formula; space group; theory; density [g/cm³]; cohesive energy [eV/atom]; experimental value
tetragonal LiBF₄; I-42m, No. 121; DFT-r2SCAN; 2.52; 5.03; LiBF4 (orthorhombic): density = 1.967 g/cm³